Relaxed structures from a DFT study of F on Se's site in free-standing monolayer WSe2 (2H) under 4% biaxial tension

They can include metastable forms and reference structures, such as a clean host or a free molecule. Learned potentials proposed many of the starting structures, and made any amorphous part.

A slab (FSe71W36, charge +2, net moment 1 μB), relaxed in r2SCAN+rVV10:
108
Lattice="20.5869 0 0 -10.2934 17.8287 0 0 0 19" pbc="T T F"
Se 0.002 1.98 7.839
Se 3.425 2.008 7.891
Se 6.854 1.986 7.918
Se 10.293 1.984 7.917
Se 13.734 1.988 7.913
Se 17.165 2.01 7.885
Se -1.736 4.931 7.885
Se 1.737 4.929 7.887
Se 5.148 4.951 7.918
Se 8.576 4.952 7.914
Se 12.01 4.953 7.913
Se 15.44 4.952 7.917
Se -3.433 7.913 7.914
Se 0 7.905 7.907
Se 3.432 7.912 7.913
Se 6.862 7.922 7.913
Se 10.294 7.924 7.912
Se 13.725 7.923 7.914
Se -5.149 10.895 7.918
Se -1.718 10.889 7.913
Se 1.716 10.889 7.912
Se 5.15 10.894 7.914
Se 8.58 10.897 7.914
Se 12.008 10.898 7.916
Se -6.872 13.872 7.919
Se -3.439 13.87 7.918
Se -0.001 13.867 7.915
Se 3.437 13.869 7.912
Se 6.873 13.872 7.914
Se 10.295 13.867 7.92
Se -8.604 16.831 7.893
Se -5.161 16.846 7.914
Se -1.721 16.842 7.917
Se 1.72 16.843 7.913
Se 5.163 16.848 7.907
Se 8.609 16.832 7.889
W 0.001 0.036 9.479
W 3.393 0.023 9.514
W 6.851 0.007 9.535
W 10.294 0.002 9.534
W 13.737 0.008 9.529
W 17.198 0.024 9.508
W -1.684 2.954 9.474
W 1.686 2.954 9.478
W 5.132 2.973 9.539
W 8.573 2.974 9.536
W 12.015 2.974 9.534
W 15.457 2.972 9.535
W -3.424 5.928 9.535
W 0 5.894 9.508
W 3.425 5.928 9.536
W 6.863 5.943 9.536
W 10.293 5.943 9.532
W 13.724 5.943 9.535
W -1.716 8.9 9.529
W 1.716 8.899 9.528
W 5.146 8.908 9.533
W 8.578 8.915 9.532
W 12.009 8.915 9.533
W 15.441 8.908 9.535
W -3.433 11.884 9.535
W 0 11.88 9.531
W 3.433 11.885 9.531
W 6.867 11.889 9.533
W 10.293 11.887 9.538
W 13.72 11.889 9.538
W -8.586 14.87 9.541
W -5.159 14.864 9.536
W -1.72 14.86 9.535
W 1.72 14.86 9.531
W 5.159 14.864 9.529
W 8.588 14.871 9.538
F 0.005 1.981 10.663
Se 3.372 1.991 11.137
Se 17.217 1.99 11.132
Se -1.693 4.896 11.132
Se 1.693 4.896 11.133
Se 0 7.885 11.136
Se -1.714 10.885 11.15
Se 1.715 10.886 11.147
Se 5.147 10.895 11.15
Se 0.002 13.866 11.149
Se 3.439 13.871 11.148
Se 1.725 16.842 11.149
Se -8.615 16.887 11.137
Se -5.178 16.857 11.144
Se 5.181 16.858 11.136
Se 8.616 16.887 11.135
Se 6.852 1.983 11.157
Se 10.295 1.983 11.153
Se 13.738 1.982 11.152
Se 15.444 4.95 11.156
Se 5.143 4.951 11.159
Se 8.579 4.953 11.155
Se 12.009 4.952 11.154
Se -3.426 7.912 11.153
Se 3.426 7.913 11.152
Se 6.862 7.924 11.154
Se 10.293 7.924 11.151
Se 13.725 7.923 11.155
Se -5.147 10.893 11.154
Se 8.576 10.895 11.155
Se 12.008 10.895 11.156
Se -6.869 13.876 11.159
Se -3.437 13.87 11.153
Se 6.868 13.877 11.153
Se 10.292 13.871 11.161
Se -1.721 16.842 11.153

A slab (FSe71W36, charge +1), relaxed in r2SCAN+rVV10:
108
Lattice="20.5869 0 0 -10.2934 17.8287 0 0 0 19" pbc="T T F"
Se 0.002 1.981 7.839
Se 3.425 2.008 7.889
Se 6.855 1.986 7.916
Se 10.293 1.983 7.915
Se 13.733 1.987 7.911
Se 17.165 2.01 7.884
Se -1.735 4.934 7.887
Se 1.737 4.932 7.889
Se 5.148 4.953 7.919
Se 8.576 4.952 7.915
Se 12.01 4.953 7.914
Se 15.44 4.954 7.917
Se -3.432 7.915 7.915
Se 0 7.907 7.91
Se 3.432 7.914 7.916
Se 6.862 7.922 7.915
Se 10.293 7.924 7.914
Se 13.725 7.923 7.915
Se -5.148 10.894 7.918
Se -1.717 10.889 7.914
Se 1.716 10.889 7.913
Se 5.149 10.893 7.915
Se 8.579 10.895 7.914
Se 12.009 10.896 7.916
Se -6.87 13.87 7.916
Se -3.437 13.868 7.915
Se -0.001 13.866 7.913
Se 3.436 13.868 7.91
Se 6.872 13.87 7.912
Se 10.295 13.864 7.918
Se -8.603 16.829 7.889
Se -5.16 16.845 7.91
Se -1.72 16.841 7.913
Se 1.719 16.841 7.91
Se 5.162 16.846 7.904
Se 8.608 16.83 7.885
W 0.001 0.033 9.476
W 3.392 0.022 9.511
W 6.852 0.006 9.533
W 10.294 0.001 9.533
W 13.736 0.007 9.528
W 17.197 0.023 9.506
W -1.684 2.954 9.474
W 1.687 2.955 9.477
W 5.132 2.972 9.539
W 8.574 2.973 9.537
W 12.015 2.973 9.534
W 15.457 2.971 9.535
W -3.424 5.93 9.537
W 0 5.896 9.511
W 3.424 5.929 9.539
W 6.862 5.943 9.539
W 10.294 5.942 9.535
W 13.725 5.942 9.537
W -1.716 8.901 9.533
W 1.716 8.902 9.533
W 5.146 8.909 9.537
W 8.577 8.914 9.536
W 12.01 8.914 9.536
W 15.441 8.909 9.537
W -6.866 11.889 9.538
W -3.432 11.884 9.536
W 0 11.881 9.533
W 3.433 11.885 9.533
W 6.867 11.889 9.535
W 10.293 11.885 9.539
W -8.585 14.869 9.538
W -5.158 14.863 9.534
W -1.719 14.859 9.534
W 1.72 14.859 9.531
W 5.158 14.863 9.528
W 8.587 14.87 9.535
F 0.005 1.978 10.663
Se 3.373 1.989 11.135
Se 17.216 1.989 11.131
Se -1.694 4.896 11.134
Se 1.693 4.896 11.135
Se 0 7.887 11.141
Se 1.725 16.841 11.15
Se -8.615 16.885 11.134
Se -5.177 16.856 11.142
Se 5.179 16.857 11.135
Se 8.615 16.885 11.132
Se 6.852 1.981 11.158
Se 10.295 1.981 11.154
Se 13.737 1.98 11.153
Se 15.444 4.949 11.158
Se 5.143 4.95 11.161
Se 8.579 4.951 11.159
Se 12.01 4.951 11.158
Se -3.426 7.913 11.157
Se 3.426 7.915 11.157
Se 6.862 7.924 11.159
Se 10.293 7.923 11.156
Se 13.725 7.923 11.159
Se -5.147 10.894 11.157
Se -1.714 10.888 11.154
Se 1.715 10.888 11.153
Se 5.147 10.896 11.154
Se 8.576 10.895 11.159
Se 12.009 10.895 11.16
Se -6.868 13.876 11.159
Se -3.437 13.871 11.154
Se 0.002 13.867 11.151
Se 3.438 13.872 11.15
Se 6.868 13.877 11.153
Se 10.292 13.871 11.16
Se -1.721 16.841 11.153

A slab (FSe71W36, net moment 1 μB), relaxed in r2SCAN+rVV10:
108
Lattice="20.5869 0 0 -10.2934 17.8287 0 0 0 19" pbc="T T F"
Se -8.512 16.779 7.818
Se 8.512 16.778 7.818
Se 0.001 1.931 7.935
Se 3.394 2.023 7.929
Se 6.846 1.991 7.944
Se 10.294 1.987 7.946
Se 13.742 1.991 7.943
Se 17.194 2.023 7.929
Se -1.729 4.946 7.904
Se 1.73 4.947 7.904
Se 5.146 4.948 7.939
Se 8.576 4.947 7.941
Se 12.012 4.947 7.941
Se 15.442 4.948 7.938
Se -3.432 7.923 7.916
Se 0 7.93 7.906
Se 3.433 7.923 7.917
Se 6.861 7.913 7.928
Se 10.294 7.911 7.93
Se 13.727 7.913 7.927
Se -5.14 10.888 7.916
Se -1.714 10.901 7.914
Se 1.715 10.901 7.914
Se 5.141 10.888 7.917
Se 8.574 10.878 7.911
Se 12.014 10.878 7.911
Se -6.842 13.843 7.896
Se 6.843 13.843 7.896
Se 10.294 13.841 7.89
Se -3.427 13.873 7.917
Se 0 13.877 7.923
Se 3.427 13.872 7.917
Se 1.717 16.85 7.933
Se -5.146 16.852 7.922
Se -1.716 16.85 7.933
Se 5.147 16.852 7.922
W 10.293 17.66 9.361
W 3.399 0.012 9.521
W 17.188 0.012 9.521
W -1.664 3.009 9.535
W 1.665 3.009 9.535
W 0.001 5.937 9.518
W -3.423 5.95 9.546
W 3.425 5.951 9.546
W -5.143 8.911 9.542
W -1.716 8.918 9.532
W 1.717 8.918 9.532
W 5.144 8.911 9.542
W 8.576 8.908 9.544
W 12.012 8.908 9.544
W -6.86 11.878 9.531
W -3.429 11.889 9.536
W 0 11.889 9.537
W 3.43 11.889 9.536
W 6.86 11.878 9.531
W 10.294 11.872 9.522
W -8.562 14.844 9.495
W 8.563 14.843 9.496
W -5.152 14.855 9.531
W -1.718 14.863 9.545
W 1.719 14.863 9.545
W 5.153 14.854 9.531
W 6.855 0.006 9.552
W 10.294 0.002 9.558
W 13.732 0.006 9.552
W 5.117 2.972 9.564
W 8.569 2.973 9.565
W 12.019 2.973 9.564
W 15.471 2.972 9.564
W 6.859 5.941 9.558
W 10.294 5.938 9.559
W 13.729 5.941 9.558
F 0.001 2.452 10.793
Se 0 7.92 11.145
Se -6.871 13.866 11.145
Se 6.871 13.866 11.145
Se 10.294 13.869 11.118
Se -8.622 16.848 11.1
Se -5.177 16.844 11.148
Se 5.178 16.844 11.148
Se 8.622 16.848 11.101
Se 3.349 1.981 11.158
Se 6.84 1.98 11.18
Se 10.294 1.981 11.181
Se 13.748 1.98 11.18
Se 17.239 1.981 11.158
Se -1.7 4.966 11.159
Se 1.702 4.967 11.159
Se 5.133 4.957 11.176
Se 8.574 4.953 11.182
Se 12.014 4.953 11.182
Se 15.455 4.957 11.176
Se -3.424 7.932 11.162
Se 3.425 7.932 11.162
Se 6.859 7.928 11.17
Se 10.294 7.926 11.169
Se 13.729 7.928 11.17
Se -5.145 10.897 11.157
Se -1.714 10.898 11.156
Se 1.715 10.897 11.156
Se 5.146 10.897 11.157
Se 8.58 10.897 11.154
Se 12.008 10.897 11.154
Se -3.439 13.87 11.158
Se 0 13.868 11.161
Se 3.44 13.87 11.158
Se -1.723 16.839 11.173
Se 1.723 16.839 11.173

A slab (FSe71W36, net moment 1 μB), relaxed in r2SCAN+rVV10:
108
Lattice="20.5869 0 0 -10.2934 17.8287 0 0 0 19" pbc="T T F"
Se 0 1.981 7.831
Se 3.431 2.007 7.88
Se 6.859 1.987 7.918
Se 10.292 1.985 7.923
Se 13.729 1.989 7.918
Se 17.152 2.002 7.878
Se -1.739 4.946 7.879
Se 1.738 4.937 7.88
Se 5.152 4.955 7.923
Se 8.578 4.955 7.927
Se 12.006 4.955 7.926
Se 15.434 4.959 7.918
Se -3.436 7.921 7.915
Se 0.001 7.912 7.907
Se 3.435 7.916 7.918
Se 6.865 7.922 7.927
Se 10.292 7.923 7.93
Se 13.721 7.925 7.926
Se -5.149 10.894 7.921
Se -1.716 10.892 7.915
Se 1.718 10.891 7.915
Se 5.151 10.892 7.923
Se 8.579 10.892 7.926
Se 12.008 10.892 7.927
Se -6.866 13.863 7.915
Se -3.434 13.867 7.915
Se 0 13.866 7.914
Se 3.435 13.866 7.914
Se 6.873 13.866 7.92
Se 10.297 13.858 7.919
Se -8.596 16.822 7.882
Se -5.155 16.843 7.907
Se -1.718 16.841 7.915
Se 1.717 16.841 7.914
Se 5.155 16.842 7.904
Se 8.598 16.825 7.881
W 0.004 0.022 9.459
W 3.398 0.025 9.502
W 6.855 0.004 9.53
W 10.293 0 9.536
W 13.734 0.002 9.528
W 17.188 0.018 9.5
W -1.698 2.963 9.454
W 1.697 2.959 9.465
W 5.132 2.969 9.536
W 8.572 2.973 9.543
W 12.011 2.974 9.541
W 15.457 2.976 9.532
W -3.427 5.937 9.531
W 0.005 5.9 9.502
W 3.422 5.928 9.536
W 6.862 5.942 9.547
W 10.292 5.942 9.548
W 13.724 5.943 9.544
W -5.145 8.912 9.541
W -1.717 8.904 9.529
W 1.715 8.904 9.53
W 5.146 8.908 9.543
W 8.577 8.913 9.549
W 12.008 8.913 9.548
W -6.863 11.888 9.542
W -3.431 11.885 9.536
W 0.001 11.882 9.532
W 3.432 11.884 9.536
W 6.866 11.886 9.542
W 10.293 11.886 9.545
W -8.58 14.863 9.533
W -5.156 14.86 9.53
W -1.717 14.859 9.532
W 1.718 14.858 9.532
W 5.153 14.864 9.528
W 8.593 14.869 9.534
F 0.014 1.981 10.636
Se 3.372 1.986 11.127
Se 13.74 1.98 11.149
Se 17.217 1.989 11.118
Se -1.693 4.897 11.116
Se 1.69 4.896 11.127
Se 0 7.887 11.132
Se -1.713 10.888 11.15
Se 0.001 13.866 11.15
Se 3.437 13.872 11.15
Se 1.723 16.84 11.149
Se -8.612 16.885 11.119
Se -5.177 16.856 11.133
Se 5.177 16.856 11.132
Se 8.616 16.887 11.12
Se 6.849 1.977 11.155
Se 10.294 1.979 11.158
Se 5.138 4.946 11.158
Se 8.575 4.949 11.166
Se 12.011 4.95 11.165
Se 15.45 4.951 11.155
Se -3.424 7.914 11.154
Se 3.421 7.912 11.154
Se 6.859 7.922 11.167
Se 10.293 7.923 11.169
Se 13.728 7.923 11.164
Se -5.143 10.896 11.159
Se 1.714 10.887 11.151
Se 5.145 10.896 11.158
Se 8.577 10.898 11.166
Se 12.011 10.898 11.164
Se -6.865 13.877 11.155
Se -3.435 13.872 11.15
Se 6.87 13.88 11.15
Se 10.298 13.875 11.157
Se -1.722 16.84 11.151

A slab (FSe71W36, charge +1), relaxed in HSE06:
108
Lattice="20.5122 0 0 -10.2561 17.7641 0 0 0 19" pbc="T T F"
Se 0 1.973 7.83
Se 3.415 2.004 7.88
Se 6.836 1.982 7.916
Se 10.257 1.98 7.925
Se 13.677 1.982 7.918
Se 17.096 2.004 7.882
Se -1.735 4.916 7.88
Se 1.734 4.915 7.88
Se 5.136 4.939 7.919
Se 8.549 4.938 7.929
Se 11.964 4.938 7.929
Se 15.377 4.938 7.921
Se -3.425 7.889 7.916
Se 0 7.88 7.906
Se 3.425 7.889 7.916
Se 6.842 7.895 7.929
Se 10.256 7.895 7.934
Se 13.67 7.895 7.929
Se -5.133 10.853 7.923
Se -1.711 10.851 7.914
Se 1.712 10.851 7.915
Se 5.133 10.853 7.925
Se 8.549 10.852 7.929
Se 11.963 10.852 7.928
Se -6.846 13.814 7.916
Se -3.424 13.817 7.914
Se 0.001 13.817 7.916
Se 3.425 13.817 7.916
Se 6.846 13.815 7.918
Se 10.256 13.808 7.92
Se -8.575 16.765 7.88
Se -5.14 16.784 7.905
Se -1.711 16.782 7.915
Se 1.713 16.782 7.917
Se 5.141 16.785 7.908
Se 8.575 16.765 7.882
W 0.001 0.031 9.466
W 3.379 0.023 9.499
W 6.827 0.007 9.527
W 10.256 0.002 9.536
W 13.686 0.008 9.53
W 17.135 0.024 9.502
W -1.683 2.946 9.465
W 1.683 2.944 9.465
W 5.114 2.962 9.531
W 8.542 2.963 9.542
W 11.971 2.963 9.543
W 15.398 2.962 9.533
W -3.413 5.909 9.532
W 0 5.873 9.5
W 3.413 5.908 9.531
W 6.838 5.921 9.546
W 13.674 5.922 9.547
W -1.71 8.869 9.528
W 1.711 8.868 9.528
W 5.128 8.876 9.542
W 15.384 8.876 9.542
W -3.42 11.842 9.534
W 0 11.837 9.531
W 3.421 11.842 9.536
W 6.842 11.846 9.543
W 10.256 11.842 9.546
W 13.67 11.846 9.541
W -8.554 14.815 9.531
W -5.14 14.809 9.527
W -1.714 14.806 9.531
W 1.714 14.806 9.532
W 5.14 14.809 9.53
W 8.555 14.816 9.533
W 10.256 5.921 9.551
W 8.546 8.882 9.551
W 11.966 8.882 9.551
F 0.003 1.972 10.645
Se 3.362 1.981 11.12
Se 17.151 1.982 11.122
Se -1.688 4.881 11.121
Se 1.688 4.88 11.121
Se 0 7.855 11.129
Se -1.708 10.846 11.147
Se 1.708 10.846 11.148
Se -3.426 13.823 11.147
Se 0 13.816 11.146
Se 3.426 13.822 11.149
Se -8.581 16.823 11.12
Se -5.162 16.797 11.129
Se -1.718 16.78 11.147
Se 1.718 16.78 11.149
Se 5.163 16.797 11.131
Se 8.584 16.823 11.122
Se 6.823 1.972 11.151
Se 10.256 1.972 11.157
Se 13.689 1.973 11.154
Se 5.12 4.929 11.155
Se 8.544 4.931 11.166
Se 11.968 4.932 11.167
Se 15.393 4.93 11.156
Se -3.41 7.884 11.152
Se 3.41 7.882 11.152
Se 6.834 7.894 11.166
Se 10.256 7.895 11.17
Se 13.679 7.895 11.166
Se -5.126 10.857 11.156
Se 5.127 10.856 11.157
Se 8.546 10.859 11.167
Se 11.967 10.86 11.166
Se -6.843 13.83 11.151
Se 6.844 13.83 11.153
Se 10.257 13.826 11.156

A slab (FSe71W36, charge -1, net moment 2 μB), relaxed in r2SCAN+rVV10:
108
Lattice="20.5869 0 0 -10.2934 17.8287 0 0 0 19" pbc="T T F"
Se -8.505 16.773 7.819
Se 8.506 16.773 7.816
Se 3.396 2.021 7.938
Se 13.742 1.99 7.949
Se 17.194 2.022 7.936
Se 5.147 4.948 7.946
Se 8.577 4.946 7.948
Se 12.012 4.946 7.948
Se 15.442 4.948 7.945
Se -1.727 4.952 7.911
Se 1.729 4.953 7.913
Se -3.432 7.924 7.924
Se 0.001 7.933 7.912
Se 3.434 7.924 7.925
Se 6.862 7.913 7.934
Se 10.294 7.91 7.935
Se 13.727 7.913 7.934
Se -5.14 10.888 7.922
Se -1.714 10.903 7.92
Se 1.715 10.903 7.92
Se 5.142 10.887 7.921
Se 8.575 10.877 7.916
Se 12.014 10.878 7.916
Se -6.838 13.841 7.9
Se 6.84 13.84 7.899
Se 10.295 13.842 7.895
Se -3.424 13.872 7.922
Se 0.001 13.877 7.928
Se 3.426 13.871 7.921
Se -5.143 16.849 7.929
Se -1.715 16.849 7.939
Se 1.716 16.849 7.938
Se 5.145 16.849 7.927
Se 0.002 1.916 7.954
Se 6.846 1.99 7.951
Se 10.294 1.985 7.952
W 10.293 17.624 9.368
W 3.399 0.004 9.524
W 17.189 0.004 9.522
W -1.666 3.014 9.536
W 1.67 3.016 9.537
W 0 5.945 9.524
W -5.144 8.913 9.545
W -1.714 8.921 9.536
W 1.716 8.92 9.536
W 5.146 8.914 9.546
W 8.578 8.908 9.547
W 12.011 8.908 9.547
W -6.859 11.878 9.534
W -3.429 11.889 9.54
W 0.001 11.891 9.54
W 3.431 11.889 9.539
W 6.861 11.877 9.533
W 10.294 11.872 9.524
W -8.557 14.844 9.497
W 8.558 14.844 9.497
W -5.148 14.852 9.534
W -1.716 14.862 9.548
W 1.719 14.862 9.548
W 5.15 14.852 9.532
W 6.858 0.004 9.557
W 10.294 0.001 9.562
W 13.731 0.005 9.555
W 5.119 2.973 9.568
W 8.571 2.97 9.569
W 12.018 2.97 9.568
W 15.47 2.973 9.566
W -3.425 5.95 9.55
W 6.859 5.94 9.562
W 10.294 5.938 9.563
W 13.729 5.941 9.561
W 3.427 5.951 9.551
F 0.003 2.448 10.786
Se 0.001 7.924 11.147
Se -6.868 13.864 11.145
Se 6.869 13.864 11.144
Se 10.294 13.869 11.115
Se -8.616 16.842 11.107
Se -5.175 16.841 11.149
Se 5.177 16.842 11.146
Se 8.616 16.84 11.107
Se 3.349 1.979 11.156
Se 6.841 1.979 11.182
Se 10.295 1.979 11.183
Se 13.748 1.979 11.18
Se 17.24 1.978 11.154
Se -1.701 4.969 11.16
Se 1.702 4.971 11.161
Se 5.134 4.956 11.178
Se 8.575 4.952 11.184
Se 12.014 4.952 11.183
Se 15.455 4.955 11.177
Se -3.424 7.934 11.161
Se 3.426 7.935 11.162
Se 6.86 7.928 11.17
Se 10.295 7.925 11.171
Se 13.729 7.928 11.17
Se -5.145 10.897 11.158
Se -1.714 10.899 11.157
Se 1.716 10.899 11.156
Se 5.147 10.898 11.157
Se 8.581 10.897 11.154
Se 12.007 10.898 11.154
Se -3.437 13.869 11.159
Se 0.002 13.868 11.163
Se 3.439 13.87 11.158
Se -1.721 16.837 11.175
Se 1.724 16.837 11.173

A slab (FSe71W36, charge -1), relaxed in r2SCAN+rVV10:
108
Lattice="20.5869 0 0 -10.2934 17.8287 0 0 0 19" pbc="T T F"
Se -8.52 16.779 7.822
Se 8.502 16.762 7.809
Se 0.007 1.945 7.947
Se 3.389 2.025 7.948
Se -1.721 4.95 7.922
Se 5.143 4.948 7.949
Se 1.728 4.959 7.917
Se -3.429 7.927 7.928
Se 0 7.937 7.916
Se 3.432 7.929 7.924
Se 6.861 7.91 7.937
Se 10.297 7.907 7.94
Se 13.732 7.909 7.94
Se -5.141 10.89 7.923
Se -1.716 10.905 7.921
Se 1.712 10.905 7.92
Se 5.14 10.887 7.92
Se 8.573 10.872 7.916
Se 12.018 10.873 7.918
Se -6.844 13.844 7.899
Se 6.839 13.837 7.897
Se 10.295 13.835 7.89
Se -3.426 13.873 7.923
Se -0.003 13.879 7.927
Se 3.42 13.869 7.919
Se -5.144 16.849 7.919
Se 5.132 16.84 7.912
Se -1.719 16.853 7.941
Se 1.713 16.851 7.941
Se 6.84 1.993 7.958
Se 10.295 1.988 7.958
Se 13.754 1.993 7.959
Se 17.213 2.017 7.956
Se 8.576 4.946 7.954
Se 12.018 4.945 7.956
Se 15.453 4.945 7.953
W 10.268 17.672 9.322
W 0.003 5.953 9.532
W -1.714 8.925 9.541
W 1.716 8.925 9.539
W 5.144 8.915 9.547
W -6.859 11.879 9.536
W -3.431 11.891 9.542
W -0.002 11.895 9.542
W 3.428 11.889 9.54
W 6.859 11.874 9.533
W 10.294 11.868 9.521
W -8.562 14.847 9.493
W 8.559 14.842 9.492
W -5.152 14.857 9.532
W -1.719 14.864 9.549
W 1.715 14.861 9.548
W 5.143 14.853 9.528
W -6.888 17.824 9.519
W 6.882 17.796 9.51
W 6.848 0.001 9.559
W 10.291 0.002 9.567
W -1.637 3.025 9.565
W 1.665 3.034 9.56
W 5.11 2.978 9.578
W 8.569 2.971 9.575
W 12.024 2.969 9.576
W 15.486 2.975 9.58
W 6.856 5.94 9.568
W 10.296 5.936 9.57
W 13.739 5.938 9.571
W -3.422 5.958 9.559
W 3.429 5.961 9.555
W -5.141 8.916 9.551
W 8.577 8.905 9.551
W 12.015 8.905 9.553
W 3.443 17.826 9.556
F 0.026 2.551 10.856
Se -6.875 13.872 11.146
Se 6.868 13.866 11.142
Se 10.293 13.873 11.111
Se 5.174 16.831 11.149
Se -8.657 16.873 11.078
Se 8.632 16.855 11.086
Se 17.256 1.949 11.158
Se 3.345 1.966 11.167
Se 6.835 1.978 11.187
Se 10.296 1.98 11.19
Se 13.759 1.974 11.185
Se -1.699 4.985 11.178
Se 1.711 4.993 11.174
Se 5.13 4.96 11.188
Se 8.573 4.952 11.191
Se 12.019 4.95 11.191
Se 15.465 4.956 11.191
Se -3.422 7.942 11.172
Se 0.002 7.933 11.156
Se 3.426 7.943 11.169
Se 6.858 7.929 11.175
Se 10.295 7.925 11.177
Se 13.733 7.928 11.177
Se -5.146 10.903 11.163
Se -1.715 10.905 11.161
Se 1.714 10.904 11.16
Se 5.145 10.901 11.16
Se 8.581 10.897 11.155
Se 12.007 10.898 11.156
Se -3.442 13.873 11.161
Se -0.002 13.872 11.166
Se 3.437 13.87 11.159
Se -5.182 16.839 11.152
Se -1.726 16.839 11.178
Se 1.723 16.837 11.175

A slab (FSe71W36, charge -2, net moment 1 μB), relaxed in r2SCAN+rVV10:
108
Lattice="20.5869 0 0 -10.2934 17.8287 0 0 0 19" pbc="T T F"
Se -8.51 16.777 7.819
Se 8.51 16.775 7.818
Se 3.394 2.019 7.941
Se 17.196 2.019 7.941
Se 15.443 4.949 7.95
Se -1.727 4.954 7.918
Se 1.729 4.955 7.918
Se -3.431 7.925 7.932
Se 0 7.933 7.92
Se 3.433 7.925 7.932
Se 6.861 7.914 7.94
Se 10.294 7.911 7.941
Se 13.727 7.914 7.94
Se -5.141 10.89 7.929
Se -1.715 10.904 7.928
Se 1.715 10.904 7.928
Se 5.142 10.889 7.929
Se 8.574 10.878 7.922
Se 12.014 10.878 7.922
Se -6.841 13.843 7.907
Se 6.841 13.842 7.906
Se 10.294 13.844 7.902
Se -3.426 13.874 7.928
Se 0 13.879 7.935
Se 3.426 13.873 7.927
Se -5.146 16.852 7.933
Se -1.717 16.851 7.945
Se 1.717 16.851 7.944
Se 5.146 16.851 7.931
Se 0.001 1.922 7.953
Se 6.845 1.992 7.955
Se 10.294 1.987 7.955
Se 13.744 1.992 7.954
Se 5.145 4.949 7.951
Se 8.576 4.947 7.953
Se 12.012 4.947 7.953
W 10.292 17.634 9.368
W 3.393 0.001 9.525
W 17.194 -0.001 9.523
W -1.663 3.015 9.538
W 1.666 3.016 9.539
W 0 5.943 9.529
W -5.144 8.914 9.549
W -1.714 8.921 9.541
W 1.714 8.921 9.541
W 5.145 8.914 9.55
W -3.43 11.892 9.544
W 0 11.894 9.545
W 3.431 11.891 9.544
W 6.862 11.879 9.537
W 10.294 11.872 9.527
W 13.726 11.88 9.537
W -8.558 14.852 9.499
W -5.15 14.856 9.536
W 5.15 14.855 9.535
W 8.559 14.851 9.499
W 6.853 0.006 9.558
W 10.294 0.004 9.564
W 13.734 0.006 9.557
W 5.117 2.974 9.571
W 8.57 2.971 9.57
W 12.018 2.971 9.569
W 15.472 2.974 9.569
W -3.424 5.949 9.555
W 3.426 5.95 9.555
W 6.858 5.941 9.565
W 10.294 5.939 9.565
W 13.731 5.941 9.564
W 8.577 8.909 9.551
W 12.012 8.909 9.55
W -1.718 14.864 9.551
W 1.718 14.864 9.551
F 0.001 2.45 10.792
Se 0 7.924 11.15
Se -6.871 13.868 11.145
Se 6.871 13.867 11.144
Se 10.294 13.873 11.113
Se -8.622 16.847 11.107
Se -5.179 16.845 11.147
Se 5.178 16.844 11.146
Se 8.619 16.844 11.107
Se 3.346 1.978 11.154
Se 6.84 1.981 11.181
Se 10.294 1.981 11.182
Se 13.749 1.981 11.179
Se 17.242 1.976 11.152
Se -1.7 4.969 11.162
Se 1.702 4.969 11.162
Se 5.133 4.956 11.179
Se 8.574 4.953 11.182
Se 12.014 4.953 11.181
Se 15.455 4.955 11.178
Se -3.424 7.934 11.163
Se 3.425 7.934 11.164
Se 6.859 7.928 11.171
Se 10.294 7.926 11.171
Se 13.729 7.928 11.171
Se -5.147 10.9 11.159
Se -1.715 10.901 11.158
Se 1.716 10.901 11.158
Se 5.147 10.9 11.159
Se 8.581 10.898 11.155
Se 12.007 10.898 11.155
Se -3.439 13.873 11.16
Se 0 13.872 11.164
Se 3.439 13.873 11.159
Se -1.723 16.84 11.173
Se 1.724 16.84 11.172
